According to effective-mass theory with HSE06 parameters and dopant level, +0.5%-strained InP with Cd doping of 1×10¹⁵ cm⁻³ has a dopant ionisation energy of 40.6 meV.
At the hybrid DFT (HSE06) level, RbTl(IO$_3$)$_2$ (space group R3m, No. 160) shows a theoretical energy gap of 3.90 eV.